DFT results

| formula | symmetry | functional | result |
|---|---|---|---|
| CuF3 | C2/m | rSCAN | net spin moment 0.5 μB/atom |
| Mn2Fe3Al | P4/mmm | DFT-PBEsol | theoretical energy band gap 0.0 eV |